Computed values

Cr2OTeI2 [Pmm2] | TPSS (remark: doubtful: it includes the strain energy of another functional's geometry) | E_f -0.44 eV atom⁻¹
ordered W0.75Mo0.25Se2 [P-6m2], under biaxial strain of -3% in the (0001) plane | LDA | computed energy band gap 0.76 eV
Nb2FeCrO8 [Imm2] | PBE+U | magnetic moment per atom 0.17 Bohr magnetons per atom
AlSb, under biaxial strain of -1.2% in the (001) plane | r²SCAN | lowest q = 0 optical phonon frequency ν_opt (minus sign if imaginary) 319.4 cm^-1
WSeTe [P-3m1] | LDA | lowest q = 0 optical phonon frequency ν_opt (minus sign if imaginary) 27.35 cm^-1
B3As3N8 [Pm] | PBE | computed energy band gap 0.93 eV
CdSb [Pbca] | PET-OMat-S (machine-learned potential) | E_f -0.04 eV atom⁻¹; vs observed: formation enthalpy = -15.1 kJ/mol (298 K)
TaSiCSn [P3m1] | PBE | electronic density of states near the Fermi level (within about 0.4 eV) 0.707 states/eV per atom
AlGaIn2O6 [P-6m2], uniaxial strain ∥ [0001]: +2.4%, transverse dimensions constant | PBEsol | mean nearest-neighbour distance 1.985 Å | min. Ga–1NN distance 1.901 Å | distance from gallium to the furthest atom in its first coordination sphere 2.015 Å
LiSbO2 [P3m1] | SevenNet-0+D3(BJ) (machine-learned potential) | E_f -1.47 eV atom⁻¹
Zr2HfSe6 [P-3m1] | LDA | E_f -1.04 eV atom⁻¹
AuAlSeTe [R3m] | BLYP | atomic volume 32.3 Å³/atom